At the DFT-LDA level, a neutral Se antisite on the Cd site (Se_Cd) (site 1 of 6) in Cd6SSe3Te2 (space group #156) (supercell size: 36 atoms) shows a computed gap between filled and empty levels of 0.145 eV.